Calculated properties

We ran DFT (r2SCAN) on a Ga atom (bonded to 4 O; 3.94 Å from the defect) at interstitial H (charge -1; as H on metal; nearest metals In at 1.8 Å, Zn at 2.0 Å, Zn at 2.5 Å, Ga at 3.2 Å and Zn at 3.2 Å) in amorphous InGaZnO4 (cooled at 270 K/ps) (remark: such values missed their lab check; a learned potential made the glass; usually not the lowest form at this charge; includes a lasting rearrangement of the glass) and found that its quadrupole coupling C_Q of ⁷¹Ga is 18.4 MHz and its field-gradient asymmetry η is 0.63.